Simulation summary

We ran MACE-MPA-0 (machine-learned potential) on a substitutional platinum impurity at the calcium site (Pt_Ca) in K2NiF4-type Ca2SiO4 (1 in 10) and found that its substitution energy is 8.13 eV.

We ran r2SCAN meta-GGA on a substitutional arsenic impurity at the phosphorus site (As_P) in wurtzite InP (1 in 18) and found that its substitution energy is 0.01 eV.